{"formula": "monoclinic PbSr4O5", "sg": "C2/m, #12", "xc": "DFT (r2SCAN)", "enthalpy of formation [eV atom⁻¹]": -2.61}
{"formula": "cubic AgPd7Ca8", "sg": "Pm-3m, #221", "xc": "DFT (PBEsol)", "enthalpy of formation [eV atom⁻¹]": -0.58}
{"formula": "tetragonal Ga3Ni3Sc14", "sg": "P4_2/nmc, #137", "xc": "DFT (r2SCAN)", "volume per atom [Å³ per atom]": 20.4}
{"formula": "Ba2U3O11", "sg": "Cm", "xc": "r2SCAN+U", "density ρ [g cm⁻³]": 7.10, "E_compound − E_competing phases [meV/atom]": 11}